First-principles data

HfSiO4 (I41/amd), Y on Hf's site next to interstitial H, charge -1, spin 1/2, about C1 symmetry, nucleus: O with 1 Si at 1.64 Å and 2 Hf at 2.12 to 2.28 Å, 2.02 Å from the atom with the most spin; HSE06 hybrid DFT (remark: this charge is never the stable one); principal component of A(¹⁷O) with the smallest absolute value -23.6 MHz; oxygen-17 hyperfine interaction tensor eigenvalue with the middle absolute value -24.0 MHz; oxygen-17 hyperfine interaction tensor eigenvalue farthest from zero -64.4 MHz; core correction A<sub>1c</sub> to the ¹⁷O Fermi-contact hyperfine coupling 10.7 MHz
sapphire (Al<sub>2</sub>O<sub>3</sub>), pair made of substitutional La on the Al site and substitutional Ga on the Al site, charge +2, spin 1, about C1 symmetry, nucleus: O with 3 Al at 1.87 to 1.99 Å, with the most spin; HSE06 hybrid DFT; principal component of A(¹⁷O) with the smallest absolute value 24.4 MHz; oxygen-17 hyperfine interaction tensor eigenvalue with the middle absolute value 24.6 MHz; oxygen-17 hyperfine interaction tensor eigenvalue farthest from zero -126 MHz; core correction A<sub>1c</sub> to the ¹⁷O Fermi-contact hyperfine coupling 42.4 MHz
monoclinic HfO<sub>2</sub>, pair made of substitutional Lu on the Hf site and substitutional Lu on the Hf site, charge -1, spin 1/2, about C1 symmetry, nucleus: O with 2 Hf at 2.01 to 2.03 Å and 1 Lu at 2.25 Å, 2.79 Å from the atom with the most spin; HSE06 hybrid DFT (remark: this charge is never the stable one); principal component of A(¹⁷O) with the smallest absolute value 1.20 MHz; oxygen-17 hyperfine interaction tensor eigenvalue with the middle absolute value 1.40 MHz; oxygen-17 hyperfine interaction tensor eigenvalue farthest from zero -9.98 MHz; core correction A<sub>1c</sub> to the ¹⁷O Fermi-contact hyperfine coupling 2.98 MHz
β-Ga<sub>2</sub>O<sub>3</sub> (C2/m), pair made of substitutional Sn on the Ga site and substitutional Fe on the Ga site, charge +1, spin 5/2, on the Ga site with 6 O at a mean 2.00 Å and the Ga site with 6 O at a mean 2.00 Å, about C1 symmetry, nucleus: O with 2 Ga at 1.84 to 1.95 Å and 1 Fe at 1.93 Å, 1.93 Å from the atom with the most spin; HSE06 hybrid DFT; principal component of A(¹⁷O) with the smallest absolute value -9.29 MHz; oxygen-17 hyperfine interaction tensor eigenvalue with the middle absolute value -12.5 MHz; oxygen-17 hyperfine interaction tensor eigenvalue farthest from zero -18.7 MHz; core correction A<sub>1c</sub> to the ¹⁷O Fermi-contact hyperfine coupling 4.11 MHz
rutile GeO<sub>2</sub>, substitutional Os on the Ge site, charge 0, spin 1, about D2h symmetry, nucleus: O with 3 Ge at 1.86 to 1.93 Å, 3.47 Å from the atom with the most spin, mean of 4 alike; HSE06 hybrid DFT; principal component of A(¹⁷O) with the smallest absolute value -0.91 MHz; oxygen-17 hyperfine interaction tensor eigenvalue with the middle absolute value -1.27 MHz; oxygen-17 hyperfine interaction tensor eigenvalue farthest from zero -1.99 MHz; core correction A<sub>1c</sub> to the ¹⁷O Fermi-contact hyperfine coupling 0.04 MHz
HfZrO4 (Pc), Mg on Hf's site next to W on Hf's site, polar orthorhombic phase, Hf and Zr in alternate (001) planes, charge -1, spin 1/2, about C1 symmetry, nucleus: O with 1 W at 2.06 Å, 2 Zr at 2.17 to 2.30 Å and 1 Hf at 2.29 Å, 2.06 Å from the atom with the most spin; HSE06 hybrid DFT; principal component of A(¹⁷O) with the smallest absolute value 4.69 MHz; oxygen-17 hyperfine interaction tensor eigenvalue with the middle absolute value 6.07 MHz; oxygen-17 hyperfine interaction tensor eigenvalue farthest from zero -9.57 MHz; core correction A<sub>1c</sub> to the ¹⁷O Fermi-contact hyperfine coupling 2.21 MHz
diamond (C), pair made of O on a lattice site and Al on a lattice site, charge 0, spin 1/2, about Cs symmetry, nucleus: O with 2 C at 1.45 Å and 1 Al at 1.71 Å, part of the defect, 2.09 Å from the atom with the most spin; HSE06 hybrid DFT; principal component of A(¹⁷O) with the smallest absolute value -166 MHz; oxygen-17 hyperfine interaction tensor eigenvalue with the middle absolute value -167 MHz; oxygen-17 hyperfine interaction tensor eigenvalue farthest from zero -205 MHz; core correction A<sub>1c</sub> to the ¹⁷O Fermi-contact hyperfine coupling 7.50 MHz
C-type Y<sub>2</sub>O<sub>3</sub>, pair made of an O self-interstitial and an O self-interstitial, charge +1, spin 1/2, about C1 symmetry, nucleus: O with 4 Y at 2.22 to 2.35 Å, 2.95 Å from the atom with the most spin; HSE06 hybrid DFT; principal component of A(¹⁷O) with the smallest absolute value 0.53 MHz; oxygen-17 hyperfine interaction tensor eigenvalue with the middle absolute value 0.61 MHz; oxygen-17 hyperfine interaction tensor eigenvalue farthest from zero -8.00 MHz; core correction A<sub>1c</sub> to the ¹⁷O Fermi-contact hyperfine coupling 2.24 MHz
rutile (TiO<sub>2</sub>), substitutional Pd on the Ti site, charge +2, spin 1, about Cs symmetry, nucleus: O with 3 Ti at 1.91 to 2.10 Å, 2.7 Å from the atom with the most spin; HSE06 hybrid DFT (remark: a lower, rearranged state exists); principal component of A(¹⁷O) with the smallest absolute value -0.42 MHz; oxygen-17 hyperfine interaction tensor eigenvalue with the middle absolute value -8.86 MHz; oxygen-17 hyperfine interaction tensor eigenvalue farthest from zero -10.4 MHz; core correction A<sub>1c</sub> to the ¹⁷O Fermi-contact hyperfine coupling 4.94 MHz
MgO, pair made of substitutional F on the O site and substitutional B on the Mg site, charge -1, spin 1/2, about Cs symmetry, nucleus: O with 5 Mg at 1.95 to 2.05 Å, 2.82 Å from the atom with the most spin; HSE06 hybrid DFT; principal component of A(¹⁷O) with the smallest absolute value -43.4 MHz; oxygen-17 hyperfine interaction tensor eigenvalue with the middle absolute value -43.6 MHz; oxygen-17 hyperfine interaction tensor eigenvalue farthest from zero -60.1 MHz; core correction A<sub>1c</sub> to the ¹⁷O Fermi-contact hyperfine coupling 3.62 MHz
monoclinic ZrO<sub>2</sub>, pair made of substitutional N on the O site and substitutional Hf on the Zr site, charge +2, spin 1/2, on the O site with 3 Zr at a mean 2.09 Å, about C1 symmetry, nucleus: O with 1 N at 1.38 Å and 3 Zr at 2.29 to 2.31 Å, 1.38 Å from the atom with the most spin; HSE06 hybrid DFT; principal component of A(¹⁷O) with the smallest absolute value 7.94 MHz; oxygen-17 hyperfine interaction tensor eigenvalue with the middle absolute value 11.7 MHz; oxygen-17 hyperfine interaction tensor eigenvalue farthest from zero -59.9 MHz; core correction A<sub>1c</sub> to the ¹⁷O Fermi-contact hyperfine coupling 17.3 MHz
ZnO, pair made of substitutional In on the Zn site and substitutional Ag on the Zn site, charge +1, spin 1/2, about C1 symmetry, nucleus: O with 3 Zn at 1.94 to 1.99 Å and 1 Ag at 2.06 Å, 2.06 Å from the atom with the most spin; HSE06 hybrid DFT; principal component of A(¹⁷O) with the smallest absolute value 3.75 MHz; oxygen-17 hyperfine interaction tensor eigenvalue with the middle absolute value 4.01 MHz; oxygen-17 hyperfine interaction tensor eigenvalue farthest from zero -73.3 MHz; core correction A<sub>1c</sub> to the ¹⁷O Fermi-contact hyperfine coupling 21.9 MHz
ZrSiO<sub>4</sub> (I4<sub>1</sub>/amd), pair made of the O vacancy and substitutional P on the Si site, charge 0, spin 1/2, about Cs symmetry, nucleus: O with 1 Si at 1.63 Å and 2 Zr at 2.12 to 2.28 Å, 5.77 Å from the atom with the most spin; HSE06 hybrid DFT; principal component of A(¹⁷O) with the smallest absolute value -10.9 MHz; oxygen-17 hyperfine interaction tensor eigenvalue with the middle absolute value -11.1 MHz; oxygen-17 hyperfine interaction tensor eigenvalue farthest from zero -13.0 MHz; core correction A<sub>1c</sub> to the ¹⁷O Fermi-contact hyperfine coupling 0.09 MHz
α-quartz SiO<sub>2</sub>, pair made of a Li interstitial and substitutional N on the O site, charge +1, spin 1/2, about C1 symmetry, nucleus: O with 2 Si at 1.60 to 1.62 Å, 2.67 Å from the atom with the most spin; HSE06 hybrid DFT; principal component of A(¹⁷O) with the smallest absolute value 2.47 MHz; oxygen-17 hyperfine interaction tensor eigenvalue with the middle absolute value 2.57 MHz; oxygen-17 hyperfine interaction tensor eigenvalue farthest from zero -12.9 MHz; core correction A<sub>1c</sub> to the ¹⁷O Fermi-contact hyperfine coupling 3.99 MHz
Si2N2O (Cmc21), vanadium (V, which isn't a vacancy) on Si's site, charge -1, spin 1, about C1 symmetry, nucleus: O with 1 Si at 1.59 Å and 1 V at 1.81 Å, 1.81 Å from the atom with the most spin; HSE06 hybrid DFT; principal component of A(¹⁷O) with the smallest absolute value 2.88 MHz; oxygen-17 hyperfine interaction tensor eigenvalue with the middle absolute value 4.73 MHz; oxygen-17 hyperfine interaction tensor eigenvalue farthest from zero 6.32 MHz; core correction A<sub>1c</sub> to the ¹⁷O Fermi-contact hyperfine coupling -0.01 MHz
hexagonal La<sub>2</sub>O<sub>3</sub> (P-3m1), substitutional Fe on the La site, charge +3, spin 2, about C1 symmetry, nucleus: O with 5 La at 2.61 to 2.81 Å and 4 O at 2.87 to 2.95 Å, 3.43 Å from the atom with the most spin; HSE06 hybrid DFT (remark: this charge is never the stable one; a lower, rearranged state exists); principal component of A(¹⁷O) with the smallest absolute value 21.8 MHz; oxygen-17 hyperfine interaction tensor eigenvalue with the middle absolute value 22.1 MHz; oxygen-17 hyperfine interaction tensor eigenvalue farthest from zero -74.9 MHz; core correction A<sub>1c</sub> to the ¹⁷O Fermi-contact hyperfine coupling 27.7 MHz